compound & case & theory & remark & energy change on ligand uptake [eV] \\
\hline
bare hexagonal La2O3(0001) & reaction La(hfac)* + Hhfac(g) → La(hfac)2* + H* (on O) at a top La atom (originally bonded to 6 O), 1.20 nm² cell & ωB97M-V//r²SCAN+rVV10 & not checked against measurements & -3.04 \\